Simulation summary

Na3PaTe6Ti2 in #12 by r2SCAN+rVV10 => intraband plasma frequency 0.28 eV, rms electron group velocity at EF 1.16 ×10⁵ m/s, λ × ρ0 816 ×10⁻¹⁶ Ω m², ωp,min 0.12 eV, largest principal plasma frequency 0.41 eV, product of bulk resistivity and mean free path (ρ0λ) along the optimal axis 459 ×10⁻¹⁶ Ω m²
Ba2IrO4 in #139 by r²SCAN => intraband plasma frequency 2.49 eV, rms electron group velocity at EF 3.11 ×10⁵ m/s, λ × ρ0 26.6 ×10⁻¹⁶ Ω m², ωp,min 0.26 eV, largest principal plasma frequency 3.05 eV, product of bulk resistivity and mean free path (ρ0λ) along the optimal axis 17.8 ×10⁻¹⁶ Ω m²
Sc5MgAg4 in P4/mmm by r²SCAN => intraband plasma frequency 4.46 eV, rms electron group velocity at EF 4.48 ×10⁵ m/s, λ × ρ0 11.6 ×10⁻¹⁶ Ω m², ωp,min 4.00 eV, largest principal plasma frequency 4.67 eV, product of bulk resistivity and mean free path (ρ0λ) along the optimal axis 10.8 ×10⁻¹⁶ Ω m²
ordered HfGe0.5Si0.5 in #38 by r²SCAN => intraband plasma frequency 3.49 eV, rms electron group velocity at EF 6.16 ×10⁵ m/s, λ × ρ0 26.2 ×10⁻¹⁶ Ω m², ωp,min 3.31 eV, largest principal plasma frequency 3.77 eV, product of bulk resistivity and mean free path (ρ0λ) along the optimal axis 24.3 ×10⁻¹⁶ Ω m²
NdCoC2 in Cc by r²SCAN => intraband plasma frequency 0.71 eV, rms electron group velocity at EF 1.30 ×10⁵ m/s, λ × ρ0 140 ×10⁻¹⁶ Ω m², ωp,min 0.50 eV, largest principal plasma frequency 0.83 eV, product of bulk resistivity and mean free path (ρ0λ) along the optimal axis 103 ×10⁻¹⁶ Ω m²
Mg2Rh2IrZn5 in P4/mbm by r²SCAN => intraband plasma frequency 4.08 eV, rms electron group velocity at EF 4.49 ×10⁵ m/s, λ × ρ0 15.7 ×10⁻¹⁶ Ω m², ωp,min 2.87 eV, largest principal plasma frequency 5.79 eV, product of bulk resistivity and mean free path (ρ0λ) along the optimal axis 9.37 ×10⁻¹⁶ Ω m²
SrNi2As2 in P4/nmm by r²SCAN => intraband plasma frequency 3.79 eV, rms electron group velocity at EF 3.77 ×10⁵ m/s, λ × ρ0 14.7 ×10⁻¹⁶ Ω m², ωp,min 2.43 eV, largest principal plasma frequency 4.31 eV, product of bulk resistivity and mean free path (ρ0λ) along the optimal axis 11.4 ×10⁻¹⁶ Ω m²
Zr2ZnAl in P4/mmm by r²SCAN => intraband plasma frequency 3.85 eV, rms electron group velocity at EF 3.48 ×10⁵ m/s, λ × ρ0 12.8 ×10⁻¹⁶ Ω m², ωp,min 2.80 eV, largest principal plasma frequency 4.28 eV, product of bulk resistivity and mean free path (ρ0λ) along the optimal axis 10.7 ×10⁻¹⁶ Ω m²
MgNi3N in Pm-3m by r²SCAN => intraband plasma frequency 3.46 eV, rms electron group velocity at EF 3.04 ×10⁵ m/s, λ × ρ0 13.3 ×10⁻¹⁶ Ω m²
Co3Mn4Ni in #139 by r²SCAN => intraband plasma frequency 4.06 eV, rms electron group velocity at EF 2.93 ×10⁵ m/s, λ × ρ0 10.4 ×10⁻¹⁶ Ω m², ωp,min 3.92 eV, largest principal plasma frequency 4.13 eV, product of bulk resistivity and mean free path (ρ0λ) along the optimal axis 10.1 ×10⁻¹⁶ Ω m²
Ag6Au5Sb in #71 by r²SCAN => intraband plasma frequency 5.91 eV, rms electron group velocity at EF 9.47 ×10⁵ m/s, λ × ρ0 14.0 ×10⁻¹⁶ Ω m², ωp,min 5.05 eV, largest principal plasma frequency 6.74 eV, product of bulk resistivity and mean free path (ρ0λ) along the optimal axis 11.2 ×10⁻¹⁶ Ω m²
AlRu3Sc2 in #194 by r²SCAN => intraband plasma frequency 3.38 eV, rms electron group velocity at EF 3.33 ×10⁵ m/s, λ × ρ0 15.1 ×10⁻¹⁶ Ω m², ωp,min 3.22 eV, largest principal plasma frequency 3.46 eV, product of bulk resistivity and mean free path (ρ0λ) along the optimal axis 14.1 ×10⁻¹⁶ Ω m²
As2GeLa4Te in #10 by r2SCAN+rVV10 => intraband plasma frequency 1.48 eV, rms electron group velocity at EF 4.22 ×10⁵ m/s, λ × ρ0 104 ×10⁻¹⁶ Ω m², ωp,min 1.24 eV, largest principal plasma frequency 1.58 eV, product of bulk resistivity and mean free path (ρ0λ) along the optimal axis 82.8 ×10⁻¹⁶ Ω m²
IrNbTiV in #216 by r²SCAN => intraband plasma frequency 5.02 eV, rms electron group velocity at EF 4.86 ×10⁵ m/s, λ × ρ0 10.2 ×10⁻¹⁶ Ω m²
Y5Ir2Sn in I4/mcm by r²SCAN => intraband plasma frequency 2.26 eV, rms electron group velocity at EF 2.30 ×10⁵ m/s, λ × ρ0 24.9 ×10⁻¹⁶ Ω m², spin polarization of the current -15 %
Ta8Nb in I4/mmm by r²SCAN => intraband plasma frequency 8.01 eV, rms electron group velocity at EF 5.95 ×10⁵ m/s, λ × ρ0 4.80 ×10⁻¹⁶ Ω m², ωp,min 7.73 eV, largest principal plasma frequency 8.54 eV, product of bulk resistivity and mean free path (ρ0λ) along the optimal axis 4.14 ×10⁻¹⁶ Ω m²
GeLa4SSe2 in #74 by r2SCAN+rVV10 => intraband plasma frequency 3.62 eV, rms electron group velocity at EF 5.97 ×10⁵ m/s, λ × ρ0 23.2 ×10⁻¹⁶ Ω m², ωp,min 3.57 eV, largest principal plasma frequency 3.66 eV, product of bulk resistivity and mean free path (ρ0λ) along the optimal axis 22.6 ×10⁻¹⁶ Ω m²
CeMn4Al8 in I4/mmm by r²SCAN => intraband plasma frequency 2.17 eV, rms electron group velocity at EF 2.53 ×10⁵ m/s, λ × ρ0 28.9 ×10⁻¹⁶ Ω m², ωp,min 2.01 eV, largest principal plasma frequency 2.46 eV, product of bulk resistivity and mean free path (ρ0λ) along the optimal axis 20.8 ×10⁻¹⁶ Ω m²
Au3IrSr6 in #14 by r²SCAN => intraband plasma frequency 1.50 eV, rms electron group velocity at EF 2.72 ×10⁵ m/s, λ × ρ0 66.8 ×10⁻¹⁶ Ω m², ωp,min 1.06 eV, largest principal plasma frequency 2.00 eV, product of bulk resistivity and mean free path (ρ0λ) along the optimal axis 42.0 ×10⁻¹⁶ Ω m²
AgBaPdSr in #216 by r²SCAN => intraband plasma frequency 4.09 eV, rms electron group velocity at EF 5.74 ×10⁵ m/s, λ × ρ0 17.9 ×10⁻¹⁶ Ω m²
In3RhSc4 in #123 by r²SCAN => intraband plasma frequency 3.65 eV, rms electron group velocity at EF 4.42 ×10⁵ m/s, λ × ρ0 18.5 ×10⁻¹⁶ Ω m², ωp,min 3.12 eV, largest principal plasma frequency 3.89 eV, product of bulk resistivity and mean free path (ρ0λ) along the optimal axis 15.9 ×10⁻¹⁶ Ω m²
Zr6VGa2 in P-62m by r²SCAN => intraband plasma frequency 2.65 eV, rms electron group velocity at EF 2.51 ×10⁵ m/s, λ × ρ0 19.6 ×10⁻¹⁶ Ω m², ωp,min 2.49 eV, largest principal plasma frequency 2.93 eV, product of bulk resistivity and mean free path (ρ0λ) along the optimal axis 15.0 ×10⁻¹⁶ Ω m²
Ca2Tl2N in P-3m1 by r²SCAN => intraband plasma frequency 3.40 eV, rms electron group velocity at EF 5.46 ×10⁵ m/s, λ × ρ0 27.9 ×10⁻¹⁶ Ω m², ωp,min 0.33 eV, largest principal plasma frequency 4.16 eV, product of bulk resistivity and mean free path (ρ0λ) along the optimal axis 18.7 ×10⁻¹⁶ Ω m²
As3CuOSm2 in #62 by r²SCAN => intraband plasma frequency 2.99 eV, rms electron group velocity at EF 8.06 ×10⁵ m/s, λ × ρ0 47.8 ×10⁻¹⁶ Ω m², ωp,min 0.21 eV, largest principal plasma frequency 4.43 eV, product of bulk resistivity and mean free path (ρ0λ) along the optimal axis 23.7 ×10⁻¹⁶ Ω m²